Calculations on cubic YHO (space group F-43m) with r2SCAN with spin–orbit coupling yield a valence-band spin splitting of 0.00 meV and a conduction-electron spin splitting of 0.00 meV.
With r2SCAN with spin–orbit coupling, we obtain for monoclinic H₅KO₈P₂ (space group P2₁/c) a valence-band spin splitting of 0.00 meV, a coefficient α of the SOC-induced valence-band spin splitting of 0.00 eV Å, a conduction-electron spin splitting of 0.00 meV and a conduction band spin splitting parameter α_c of 0.00 eV Å.
With r2SCAN with spin–orbit coupling, we obtain for tetragonal NaPZn (space group P4/nmm) a valence-band spin splitting of 0.00 meV, a coefficient α of the SOC-induced valence-band spin splitting of 0.00 eV Å, a conduction-electron spin splitting of 0.00 meV and a conduction band spin splitting parameter α_c of 0.00 eV Å.
Calculations on C30H44S4 (space group P-1) with r2SCAN with spin–orbit coupling yield a valence-band spin splitting of 0.00 meV, a coefficient α of the SOC-induced valence-band spin splitting of 0.00 eV Å, a conduction-electron spin splitting of 0.00 meV and a conduction band spin splitting parameter α_c of 0.00 eV Å.
Calculations on RbBiO2 (space group C2/c) with r2SCAN with spin–orbit coupling yield a valence-band spin splitting of 0.00 meV, a coefficient α of the SOC-induced valence-band spin splitting of 0.00 eV Å, a conduction-electron spin splitting of 0.00 meV and a conduction band spin splitting parameter α_c of 0.00 eV Å.
Calculations on monoclinic CsGeRbSSe₂ (space group C2/m) with r2SCAN with spin–orbit coupling yield a valence-band spin splitting of 0.00 meV, a coefficient α of the SOC-induced valence-band spin splitting of 0.00 eV Å, a conduction-electron spin splitting of 0.00 meV and a conduction band spin splitting parameter α_c of 0.00 eV Å.
Calculations on tetragonal Cl₂I₂PbTl₂ (space group I4/mmm) with r2SCAN with spin–orbit coupling yield a valence-band spin splitting of 0.00 meV, a coefficient α of the SOC-induced valence-band spin splitting of 0.00 eV Å, a conduction-electron spin splitting of 0.00 meV and a conduction band spin splitting parameter α_c of 0.00 eV Å.
Calculations on orthorhombic O₆Sb₂W (space group Aea2) with r2SCAN with spin–orbit coupling yield a valence-band spin splitting of 0.00 meV, a conduction-electron spin splitting of 130 meV and a conduction band spin splitting parameter α_c of 0.50 eV Å.
Calculations on BiHgOS (space group C2) with r2SCAN with spin–orbit coupling yield a valence-band spin splitting of 6 meV, a conduction-electron spin splitting of 170 meV and a conduction band spin splitting parameter α_c of 0.62 eV Å.
Calculations on triclinic C₇H₅ON (space group P1̄) with r2SCAN with spin–orbit coupling yield a valence-band spin splitting of 0.00 meV, a coefficient α of the SOC-induced valence-band spin splitting of 0.00 eV Å, a conduction-electron spin splitting of 0.00 meV and a conduction band spin splitting parameter α_c of 0.00 eV Å.
With r2SCAN with spin–orbit coupling, we obtain for Cs2PdICl3 (space group Amm2) a valence-band spin splitting of 0.00 meV, a coefficient α of the SOC-induced valence-band spin splitting of 0.05 eV Å, a conduction-electron spin splitting of 0.00 meV and a conduction band spin splitting parameter α_c of 0.05 eV Å.
Calculations on rhombohedral Ag₈F₆Se (space group R3̄) with r2SCAN with spin–orbit coupling yield a valence-band spin splitting of 0.00 meV, a coefficient α of the SOC-induced valence-band spin splitting of 0.00 eV Å, a conduction-electron spin splitting of 0.00 meV and a conduction band spin splitting parameter α_c of 0.00 eV Å.
Calculations on triclinic Cd₃MgO₁₂Se₄ (space group P1̄) with r2SCAN with spin–orbit coupling yield a valence-band spin splitting of 0.00 meV, a coefficient α of the SOC-induced valence-band spin splitting of 0.00 eV Å, a conduction-electron spin splitting of 0.00 meV and a conduction band spin splitting parameter α_c of 0.00 eV Å.
With r2SCAN with spin–orbit coupling, we obtain for triclinic barium metasilicate (BaSiO₃) (space group P1̄) a valence-band spin splitting of 0.00 meV, a coefficient α of the SOC-induced valence-band spin splitting of 0.00 eV Å, a conduction-electron spin splitting of 0.00 meV and a conduction band spin splitting parameter α_c of 0.00 eV Å.
With r2SCAN with spin–orbit coupling, we obtain for K2Li12Te7 (space group P-3) a valence-band spin splitting of 0.00 meV, a coefficient α of the SOC-induced valence-band spin splitting of 0.00 eV Å, a conduction-electron spin splitting of 0.00 meV and a conduction band spin splitting parameter α_c of 0.00 eV Å.
With r2SCAN with spin–orbit coupling, we obtain for orthorhombic AsGaO₃ (space group Pcca) a valence-band spin splitting of 0.00 meV, a coefficient α of the SOC-induced valence-band spin splitting of 0.00 eV Å, a conduction-electron spin splitting of 0.00 meV and a conduction band spin splitting parameter α_c of 0.00 eV Å.
With r2SCAN with spin–orbit coupling, we obtain for NaSr4Sb3O12 (space group P21/c) a valence-band spin splitting of 0.00 meV, a coefficient α of the SOC-induced valence-band spin splitting of 0.00 eV Å, a conduction-electron spin splitting of 0.00 meV and a conduction band spin splitting parameter α_c of 0.00 eV Å.
Calculations on C8H12Br4Se (space group P-1) with r2SCAN with spin–orbit coupling yield a valence-band spin splitting of 0.00 meV, a coefficient α of the SOC-induced valence-band spin splitting of 0.00 eV Å, a conduction-electron spin splitting of 0.00 meV and a conduction band spin splitting parameter α_c of 0.00 eV Å.
Calculations on monoclinic NaRbS₂Zn (space group C2/c) with r2SCAN with spin–orbit coupling yield a valence-band spin splitting of 0.00 meV, a coefficient α of the SOC-induced valence-band spin splitting of 0.00 eV Å, a conduction-electron spin splitting of 0.00 meV and a conduction band spin splitting parameter α_c of 0.00 eV Å.
Calculations on orthorhombic GeS₄Sr₃ (space group Pmmm) with r2SCAN with spin–orbit coupling yield a valence-band spin splitting of 0.00 meV, a coefficient α of the SOC-induced valence-band spin splitting of 0.00 eV Å, a conduction-electron spin splitting of 0.00 meV and a conduction band spin splitting parameter α_c of 0.00 eV Å.
Calculations on tetragonal C₁₇H₁₂F₁₂N₁₂ (space group I4̄) with r2SCAN with spin–orbit coupling yield a valence-band spin splitting of 0.00 meV and a conduction-electron spin splitting of 0.00 meV.
With r2SCAN with spin–orbit coupling, we obtain for orthorhombic palladium(IV) fluoride (PdF₄) (space group P2₁2₁2₁) a valence-band spin splitting of 8 meV, a coefficient α of the SOC-induced valence-band spin splitting of 0.07 eV Å and a conduction-electron spin splitting of 0.00 meV.
With r2SCAN with spin–orbit coupling, we obtain for triclinic C₁₃H₁₄FeO₅ (space group P1̄) a valence-band spin splitting of 0.00 meV, a coefficient α of the SOC-induced valence-band spin splitting of 0.00 eV Å, a conduction-electron spin splitting of 0.00 meV and a conduction band spin splitting parameter α_c of 0.00 eV Å.
With r2SCAN with spin–orbit coupling, we obtain for Rb3Au3Bi2 (space group R-3m) a valence-band spin splitting of 0.00 meV, a coefficient α of the SOC-induced valence-band spin splitting of 0.00 eV Å, a conduction-electron spin splitting of 0.00 meV and a conduction band spin splitting parameter α_c of 0.00 eV Å.
Calculations on tetragonal Cl₂GeI₂Tl₂ (space group I4/mmm) with r2SCAN with spin–orbit coupling yield a valence-band spin splitting of 0.00 meV, a coefficient α of the SOC-induced valence-band spin splitting of 0.00 eV Å, a conduction-electron spin splitting of 0.00 meV and a conduction band spin splitting parameter α_c of 0.00 eV Å.
Calculations on triclinic C₁₂H₂₀Cl₂N₂OPt (space group P1̄) with r2SCAN with spin–orbit coupling yield a valence-band spin splitting of 0.00 meV, a coefficient α of the SOC-induced valence-band spin splitting of 0.00 eV Å, a conduction-electron spin splitting of 0.00 meV and a conduction band spin splitting parameter α_c of 0.00 eV Å.
Calculations on triclinic C₁₅H₂₁NO₂ (space group P1̄) with r2SCAN with spin–orbit coupling yield a valence-band spin splitting of 0.00 meV, a coefficient α of the SOC-induced valence-band spin splitting of 0.00 eV Å, a conduction-electron spin splitting of 0.00 meV and a conduction band spin splitting parameter α_c of 0.00 eV Å.
Calculations on triclinic Ca₂O₁₀Si₂TiZr (space group P1̄) with r2SCAN with spin–orbit coupling yield a valence-band spin splitting of 0.00 meV, a coefficient α of the SOC-induced valence-band spin splitting of 0.00 eV Å, a conduction-electron spin splitting of 0.00 meV and a conduction band spin splitting parameter α_c of 0.00 eV Å.
With r2SCAN with spin–orbit coupling, we obtain for monoclinic BaO₈SnV₂ (space group C2/m) a valence-band spin splitting of 0.00 meV, a coefficient α of the SOC-induced valence-band spin splitting of 0.00 eV Å, a conduction-electron spin splitting of 0.00 meV and a conduction band spin splitting parameter α_c of 0.00 eV Å.
Calculations on trigonal Ge₂O₇Tl₆ (space group P3̄) with r2SCAN with spin–orbit coupling yield a valence-band spin splitting of 0.00 meV, a coefficient α of the SOC-induced valence-band spin splitting of 0.00 eV Å, a conduction-electron spin splitting of 0.00 meV and a conduction band spin splitting parameter α_c of 0.00 eV Å.
With r2SCAN with spin–orbit coupling, we obtain for ZnTaO3F (space group P-1) a valence-band spin splitting of 0.00 meV, a coefficient α of the SOC-induced valence-band spin splitting of 0.00 eV Å, a conduction-electron spin splitting of 0.00 meV and a conduction band spin splitting parameter α_c of 0.00 eV Å.
Calculations on rhombohedral Ga₂Mg₃Se₆ (space group R3) with r2SCAN with spin–orbit coupling yield a valence-band spin splitting of 28 meV and a conduction-electron spin splitting of 0.00 meV.